| crystal | symmetry | theory | remark | result | experiment |
|---|---|---|---|---|---|
| CaCdO2 | P4/mmm | GGA-PBEsol | - | enthalpy of formation -2.1 eV per atom | - |
| ordered Ta<sub>0.5</sub>Nb<sub>2.5</sub>Ir | #115 | SevenNet-l3i5 (machine-learned potential) | - | minimum optical phonon frequency ω<sub>min</sub> at the Γ point (imaginary modes negative) 45.83 cm-1 | - |
| PSbSe | #129 | HSE06 hybrid DFT | doubtful: it relaxed to a cell whose proportions differ from the given one's by over 8% | average volume per atom 24 A^3/atom | - |
| ordered PtGe<sub>0.5</sub>Sn<sub>0.5</sub> | #43 | r2SCAN meta-GGA | - | density ρ 12.98 g/cm3; ⟨d<sub>NN</sub>⟩ 2.605 Å; a 10.86 Å; lattice parameter b 13.85 Å; c 7.913 Å | - |
| AlAs<sub>3</sub>In<sub>2</sub> | #139 | HSE06 hybrid DFT | - | minimum optical phonon frequency ω<sub>min</sub> at the Γ point (imaginary modes negative) -72.51 cm-1 | - |
| Au<sub>3</sub>Cu | #139 | r2SCAN meta-GGA | - | enthalpy of formation 0.0 eV per atom | Au3Cu (phase not stated): formation enthalpy -16.1 kJ/mol (298 K) |
| PbSe<sub>2</sub>Sn | #38 | rev-vdW-DF2 | - | average volume per atom 28 A^3/atom | - |
| CoNi<sub>3</sub>O<sub>8</sub>Sr | #166 | HSE06 hybrid DFT | - | calculated electronic band gap 0.0 eV | - |